Computed values

C14H8ClNO2 [P212121] (at 4.5 GPa) was studied in rVV10 (remark: without LO-TO splitting), where its highest optical phonon frequency at Γ equals 3187 1/cm.